## Sn5Se6 in C2/m, In substituting for Sn (site 3 of 3), 5% In
hybrid DFT (HSE06) results
density of states within about 0.4 eV of the Fermi level: 0.322 states/eV per atom